{"compound": "a-InGaZnO₄", "system": "Ga atom (bonded to 4 O; 3.90 Å from the defect) at interstitial H (charge -1; as H on metal; nearest metals Ga at 1.6 Å, Zn at 2.0 Å, Ga at 2.8 Å, In at 3.0 Å and Ga at 3.3 Å)", "method": "r2SCAN meta-GGA", "remark": "not checked against measurements; a learned potential made the glass; usually not the lowest form at this charge; includes a lasting rearrangement of the glass; without the cell's charged background, about 0.2 eV higher per unit of positive charge; with the core hole its sign may differ", "initial-state Ga 1s core-level shift (CLS) from the mean Ga binding energy in the defect-free film [eV]": 0.04, "initial-state Ga 1s core-level shift (CLS) from the same atom's binding energy in the pristine structure [eV]": 0.07}
{"compound": "α-cristobalite SiO₂(101) surface with 4.9 single silanol groups per nm²", "system": "Si atom (in C5H13O2Si; bonded to 2 O and C, and to O of the surface) of the adsorbed product of the step O-H* + Si(nPr)(OMe)3 → O-Si(nPr)(OMe)2* + MeOH, areal coverage of 0.61 per square nanometer", "method": "PBEsol ΔSCF on r2SCAN+rVV10 geometries", "remark": "not checked against measurements; the product may have lower forms", "core-level Si 2p3/2 binding-energy shift (relative to Si bonded to 3 O and C in gaseous Si(nPr)(OMe)3) [eV]": 0.77}
{"compound": "uncovered (0001) face of ruthenium", "system": "surface Ru atom (bonded to 9 Ru, and to I of the adsorbate; level with the adsorbate-free surface's top heavy atom; one of 11 alike) beside reacted SiI4 (split into Si (on Ru) and 4 × I (on Ru)), areal coverage of 0.99 per square nanometer", "method": "r2SCAN+rVV10", "remark": "other products may be lower", "d_min(Ru–Ru) [Å]": 2.57, "d_max(Ru–Ru) [Å]": 2.74, "length of the Ru-I bond to the adsorbed species [Å]": 2.76}
{"compound": "monoclinic HfO₂", "space_group": "P2₁/c, #14", "system": "interstitial hydrogen complexed with a zirconium dopant on a hafnium site (Hᵢ–Zr_Hf), charge -1, C1 symmetry, local vibrational mode: the highest of 3", "method": "r2SCAN meta-GGA", "kinetic energy distribution (KED) fraction for the H atom in the defect": 0.98}